Calculated properties

Q: What does r²SCAN give for a missing Hf atom neighboring H in an interstitial position in monoclinic HfO₂ (P2₁/c, monoclinic) (total magnetization (μB): 1 for q = 0, 0 for q = -1) (remark: such energies were too low in their lab check)?
A: The vertical emission energy for radiative electron capture at charge state 0 is 2.22 eV.